Task: estimate the PBEsol ΔSCF on r2SCAN+rVV10 geometries result for a surface Mg atom (bonded to H and 5 O; level with the adsorbate-free surface's top heavy atom; one of 2 alike) beside intact adsorbed SiH3(NMe2) on bare MgO(100) (coverage 0.71 per nm²) (remark: its lab check passed, but had no case like this).
Answer: EB(Mg 2p3/2) − EB(substrate Mg 2p3/2) 0.52 eV